Calculated properties

crystal; space group; functional; remark; energy relative to the P63/mmc structure [meV/atom]
WRu3; Pmm2, no. 25; DFT (LDA); doubtful: it includes the strain energy of another functional's geometry; 39.35
MgO; Pm-3m; rigid-ion Morse (force field); -; 418.8
BN; P-6m2, no. 187; GFN1-xTB (tight binding); -; -0.13
AgAlO2; I-42d, no. 122; TPSS; -; 107.9